Simulation summary

monoclinic Sc2AlInO6 (P2_1/c) / DFT (PBEsol) / static εr: 30